orthorhombic ordered Ga₀.₅Al₀.₅P in Pna2₁ | r2SCAN | density: 3.22 g/cm³ | decomposition energy (negative if stable): 11 meV atom⁻¹ | cohesion energy: 3.92 eV per atom
tetragonal Au2 In1 Tm2 in P4₂/mnm | PBEsol | density: 12.91 g/cm³ | Fermi-level density of states: 0.57 per eV per atom
cubic Ca1 Cd1 Si1 in F-43m | r2SCAN+rVV10 | density: 4.10 g/cm³ | decomposition energy (negative if stable): 84 meV atom⁻¹ | cohesion energy: 3.15 eV per atom
monoclinic B2 F10 Fe5 N2 in P2₁ | r2SCAN+U | density: 3.86 g/cm³ | decomposition energy (negative if stable): 56 meV atom⁻¹
tetragonal Bi1 Nd2 O2 in I4/mmm | r2SCAN+rVV10 | density: 7.95 g/cm³ | decomposition energy (negative if stable): -91 meV atom⁻¹ | Fermi-level density of states: 0.14 per eV per atom
2H-MoTe₂ | r2SCAN+D4 | density: 7.51 g/cm³ | decomposition energy (negative if stable): -79 meV atom⁻¹ [lab value: density = 7.8 g/cm³ (2H (α))]
tetragonal Cu2 Se4 Si1 Zn1 in I-4 | r2SCAN | density: 5.27 g/cm³ | decomposition energy (negative if stable): 0 meV atom⁻¹ | cohesion energy: 3.50 eV per atom [lab value: Cu2 Se4 Si1 Zn1 (wurtz-stannite, Pmn21): density = 5.242 g/cm³ (300 K, X-ray)]
rhombohedral Al5 Ca1 La3 O10 Si6 Th4 Zn1 in R3m | r2SCAN | density: 5.87 g/cm³ | decomposition energy (negative if stable): 68 meV atom⁻¹ | cohesion energy: 6.05 eV per atom | Fermi-level density of states: 0.06 per eV per atom
tetragonal La1 Se2 Sr1 in P4/mmm | r2SCAN | density: 5.45 g/cm³ | decomposition energy (negative if stable): 39 meV atom⁻¹ | cohesion energy: 4.97 eV per atom | Fermi-level density of states: 0.37 per eV per atom
orthorhombic Bi1 Cs3 Sb1 Y1 in Pccm | r2SCAN | density: 4.32 g/cm³ | decomposition energy (negative if stable): 11 meV atom⁻¹ | cohesion energy: 2.62 eV per atom
trigonal Ni5 O15 Sr6 in P321 | r2SCAN+U | density: 5.48 g/cm³ | decomposition energy (negative if stable): 2 meV atom⁻¹
rhombohedral Ge1 Mn1 Te2 in R-3m | r2SCAN | density: 6.16 g/cm³ | cohesion energy: 3.15 eV per atom
monoclinic Lu8 Na6 O18 in P2₁/c | r2SCAN | density: 7.27 g/cm³ | decomposition energy (negative if stable): 111 meV atom⁻¹ | cohesion energy: 5.67 eV per atom
monoclinic In1 O9 V3 in C2/c | r2SCAN+U | density: 3.14 g/cm³ | decomposition energy (negative if stable): 3 meV atom⁻¹
PdCrF5 in C2/c | r2SCAN+U | density: 4.61 g/cm³ | decomposition energy (negative if stable): 61 meV atom⁻¹
tetragonal C3 Pr4 Si8 W8 in P4/mmm | r2SCAN | density: 9.87 g/cm³ | decomposition energy (negative if stable): 31 meV atom⁻¹ | Fermi-level density of states: 0.31 per eV per atom
rhombohedral B4 O1 Sc2 Ti1 in R-3m | r2SCAN | density: 4.23 g/cm³ | decomposition energy (negative if stable): 14 meV atom⁻¹ | cohesion energy: 6.62 eV per atom | Fermi-level density of states: 0.22 per eV per atom
monoclinic Mg1 P4 in P2₁/c | r2SCAN | density: 2.50 g/cm³ | decomposition energy (negative if stable): -110 meV atom⁻¹ | cohesion energy: 3.46 eV per atom [lab value: density = 2.56 g/cm³ (CdP4 type, powder, directly measured density)]
Sc2HO in I41/amd | r2SCAN | density: 3.92 g/cm³ | decomposition energy (negative if stable): 138 meV atom⁻¹ | Fermi-level density of states: 0.46 per eV per atom
orthorhombic Cu3 K5 O4 in Cmc2₁ | r2SCAN+U | density: 2.99 g/cm³ | decomposition energy (negative if stable): 33 meV atom⁻¹
LiGaGe2Si5As2 in P3m1 | r2SCAN+rVV10 | density: 3.63 g/cm³ | decomposition energy (negative if stable): 112 meV atom⁻¹ | cohesion energy: 4.00 eV per atom
tetragonal C1 Lu1 W3 in P4/mmm | r2SCAN | density: 15.90 g/cm³ | decomposition energy (negative if stable): 111 meV atom⁻¹ | cohesion energy: 7.30 eV per atom | Fermi-level density of states: 0.33 per eV per atom
orthorhombic In1 O4 V1 in Cmcm | r2SCAN+rVV10 | density: 4.77 g/cm³ | decomposition energy (negative if stable): -57 meV atom⁻¹ | cohesion energy: 5.48 eV per atom [lab value: In1 O4 V1 (phase not stated): density = 4.61 g/cm³ (crystalline phase)]
Be2Si2C3 in P42/nmc | r2SCAN | density: 2.97 g/cm³ | decomposition energy (negative if stable): 133 meV atom⁻¹ | cohesion energy: 5.84 eV per atom